[r2SCAN] alpha-Al2O3, Ce-on-Al substitution, net charge +1 e: Ce displacement from the ideal lattice site = 0.41 angstrom
[r2SCAN] wurtzite AlN [P6_3mc, hexagonal], Ce-on-Al substitution, net charge +1 e: Ce displacement from the ideal lattice site = 0.06 angstrom